[HSE06] hexagonal RbMgF3 (P63/mmc, hexagonal), Li incorporated on the Mg sublattice (Li_{Mg}), Wyckoff 4f, x = 1/3, y = 2/3, z = 0.65 (remark: further charges may be stable): (0/−1) CTL above the VBM = 1.53 eV, (0/−1) CTL below the CBM = 7.76 eV
[r2SCAN with HSE06 band edges] Ga2GeO5 (Cmcm, orthorhombic), F incorporated on the O sublattice (F_{O}), site (0, 0.31, 0.59), multiplicity 8, Wyckoff letter f: (+1/0) CTL above the VBM = 4.53 eV, (+1/0) CTL below the CBM = 0.02 eV
[DD-RSH-CAM] BaCaMgSbP (Cmc21, orthorhombic), Li incorporated on the Mg sublattice (Li_{Mg}): (0/−1) CTL above the VBM = 0.04 eV, (0/−1) CTL below the CBM = 1.39 eV
[r2SCAN with HSE06 band edges] Mg2ZnS3 (Cc, monoclinic), Zn-site vacancy (V_{Zn}) (remark: further charges may be stable): (+2/−1) CTL above the VBM = 0.96 eV, (+2/−1) CTL below the CBM = 3.13 eV, (−1/−2) CTL above the VBM = 2.15 eV, (−1/−2) CTL below the CBM = 1.95 eV
[r2SCAN with HSE06 band edges] Ag2GeS3 (Cmc21, orthorhombic), vanadium incorporated on the Ge sublattice: (+1/0) CTL above the VBM = 0.50 eV, (+1/0) CTL below the CBM = 1.14 eV, (0/−1) CTL above the VBM = 1.36 eV, (0/−1) CTL below the CBM = 0.27 eV
[HSE06] In2TeO6 (P321), In on Te's site, site 1a at 0 0 0: (+2/+1) CTL above the VBM = 0.49 eV, (+2/+1) CTL below the CBM = 2.60 eV, (+1/0) CTL above the VBM = 0.78 eV, (+1/0) CTL below the CBM = 2.31 eV, (0/−1) CTL above the VBM = 1.11 eV, (0/−1) CTL below the CBM = 1.98 eV
[HSE06] zircon ScVO4, Zr incorporated on the Sc sublattice (Zr_{Sc}) (remark: further charges may be stable): (+1/0) CTL above the VBM = 3.52 eV, (+1/0) CTL below the CBM = 0.73 eV
[HSE06] 4H-SiC, Ga–O defect pair (Ga_{Si}–O_{C}): (+1/0) CTL above the VBM = 2.77 eV, (+1/0) CTL below the CBM = 0.37 eV, (0/−1) CTL above the VBM = 2.95 eV, (0/−1) CTL below the CBM = 0.19 eV
[r2SCAN with HSE06 band edges] Na2Te2O5 (C2/c), O vacancy, site 8f at 0.25 0.25 0.37 (remark: further charges may be stable): (+2/0) CTL above the VBM = 1.80 eV, (+2/0) CTL below the CBM = 2.28 eV
[HSE06] 1T-HfS2 (P-3m1, trigonal), N incorporated on the S sublattice (N_{S}): (0/−1) CTL above the VBM = 0.03 eV, (0/−1) CTL below the CBM = 1.83 eV
[DD-RSH-CAM] Sn2O3 (R-3, rhombohedral), O-site vacancy (V_{O}) (remark: further charges may be stable): (+2/0) CTL above the VBM = 1.00 eV, (+2/0) CTL below the CBM = 2.88 eV, (0/−1) CTL above the VBM = 2.86 eV, (0/−1) CTL below the CBM = 1.02 eV, (−1/−2) CTL above the VBM = 3.16 eV, (−1/−2) CTL below the CBM = 0.72 eV
[r2SCAN with HSE06 band edges] CaAgSb (Pnma, orthorhombic), Sn incorporated on the Sb sublattice (Sn_{Sb}): (0/−1) CTL above the VBM = 0.01 eV, (0/−1) CTL below the CBM = 0.41 eV
[HSE06] wurtzite ZnO (P63mc), Cl on O's site next to a vacancy of O: (+3/+1) CTL above the VBM = 1.19 eV, (+3/+1) CTL below the CBM = 1.34 eV
[r2SCAN] Si, Te–Zn defect pair (Te_{Si}–Zn_{Si}): (+1/0) CTL above the VBM = -0.07 eV
[HSE06] o-HfO2 (Pca21, orthorhombic), Zr–O defect pair (Zr_{Hf}–O_{i}) (remark: the host may rearrange around Zr_Hf–O_i(+2)): (+2/0) CTL above the VBM = 0.89 eV, (+2/0) CTL below the CBM = 5.20 eV
[HSE06] MgO (Fm-3m), Mg vacancy: (+2/+1) CTL above the VBM = 0.03 eV, (+2/+1) CTL below the CBM = 6.51 eV, (+1/0) CTL above the VBM = 0.34 eV, (+1/0) CTL below the CBM = 6.20 eV, (0/−1) CTL above the VBM = 0.75 eV, (0/−1) CTL below the CBM = 5.79 eV
[PBE0] h-BN, B-site vacancy (V_{B}) (remark: v_B(-3) may not be converged; v_B can rearrange into a lower defect): (−2/−3) CTL above the VBM = 5.05 eV
[HSE06] CdMoTeO6 (P-421m, tetragonal), antisite Te on the Mo sublattice (Te_{Mo}): (+2/0) CTL above the VBM = 1.15 eV, (+2/0) CTL below the CBM = 3.18 eV, (0/−2) CTL above the VBM = 2.73 eV, (0/−2) CTL below the CBM = 1.60 eV
[HSE06] modified spinel Mg2SiO4, antisite Mg on the Si sublattice (Mg_{Si}) (remark: further charges may be stable): (−1/−2) CTL above the VBM = 1.91 eV, (−1/−2) CTL below the CBM = 4.72 eV
[DD-RSH-CAM] AgZn3GaS5 (P1, triclinic), Ag-site vacancy (V_{Ag}), Wyckoff site 1a, x = 0.5, y = 0.13, z = 0.4 (remark: further charges may be stable): (+1/0) CTL above the VBM = 0.19 eV, (+1/0) CTL below the CBM = 3.31 eV, (0/−1) CTL above the VBM = 0.34 eV, (0/−1) CTL below the CBM = 3.17 eV
[HSE06] cubic Ag2O (Pn-3m, cubic), Cu at an interstitial site (Cu_{i}): (+1/0) CTL above the VBM = 0.99 eV, (+1/0) CTL below the CBM = 0.15 eV
[HSE06] HfZrO4 (Pc), Al on Zr's site next to Si on Hf's site, an ordered alloy (remark: some electrons of Al_Zr–Si_Hf(-2) may be the host's own; some electrons of Al_Zr–Si_Hf(-3) may be the host's own): (−2/−3) CTL above the VBM = 5.26 eV, (−2/−3) CTL below the CBM = 0.33 eV
[r2SCAN+rVV10 with HSE06 band edges] BaSr2As2 (P-3m1, trigonal), interstitial As (As_{i}): (−1/−2) CTL above the VBM = 1.49 eV, (−1/−2) CTL below the CBM = 0.53 eV, (−2/−3) CTL above the VBM = 1.64 eV, (−2/−3) CTL below the CBM = 0.39 eV
[HSE06] wurtzite GaN (P63mc), Al on Ga's site next to interstitial N: (0/−1) CTL above the VBM = 2.43 eV, (0/−1) CTL below the CBM = 0.77 eV